Crystal, Space group, Case, Theory, Result
Rh3Te8, R-3, -, AM05, density of electronic states g(E) within roughly 0.4 eV on either side of the Fermi level 0.360 states/eV per atom
Pt2Cu3, P42/m, "Au substituting for Pt, 1 in 12", LDA, density of electronic states g(E) within roughly 0.4 eV on either side of the Fermi level 0.582 states/eV per atom
Zr5N5O2, C2/m, -, optPBE-vdW, density of electronic states g(E) within roughly 0.4 eV on either side of the Fermi level 0.127 states/eV per atom
Y7RuI12, R-3, "Sc replacing Y (Sc_{Y}) (6-fold site), 1 in every 14 substituted", r²SCAN, density of electronic states g(E) within roughly 0.4 eV on either side of the Fermi level 0.377 states/eV per atom; spin polarization P close to the Fermi level -22.89 %; net spin magnetic moment per cell 3.991 Bohr magnetons; largest local magnetic moment (spin contribution) 0.679 Bohr magnetons
AgRhF5, C2/c, -, r²SCAN, density of electronic states g(E) within roughly 0.4 eV on either side of the Fermi level 0.453 states/eV per atom; spin polarization P close to the Fermi level -67.45 %; largest local magnetic moment (spin contribution) 0.421 Bohr magnetons
Hf5TiCN5, Pm, "neutral C-on-N antisite (site 4 of 5), 24-atom cell", r²SCAN, density of electronic states g(E) within roughly 0.4 eV on either side of the Fermi level 0.283 states/eV per atom
TaPtS2Se2, P3m1, "neutral Ta vacancy (V_{Ta}), calculated in a cell of 24 atoms", HSE06, density of electronic states g(E) within roughly 0.4 eV on either side of the Fermi level 0.183 states/eV per atom
BaCuZnAl, R3m, "neutral H interstitial (H_{i}), calculated in a cell of 32 atoms", r²SCAN, density of electronic states g(E) within roughly 0.4 eV on either side of the Fermi level 0.458 states/eV per atom